DFT results

Calculations on W3Mo (space group Cmmm, orthorhombic) with r2SCAN yield a softest optical mode frequency at q = 0 (negative if unstable) of 98.48 1/cm. Calculations on CaSn2Se3 (space group Immm, orthorhombic) (+2.25% [001]/[010] shear strain) with PBEsol (remark: without LO-TO splitting) yield an ω_max(Γ) of 186 1/cm. With PBEsol, we obtain for Ta8Si3Ge (space group P422, tetragonal) a heat of formation of -0.53 eV atom⁻¹. Calculations on NaCu2Ag3Cl6 (space group C2, monoclinic) with TM yield a harmonic average of the effective mass of holes over crystal directions of 1.498 m₀.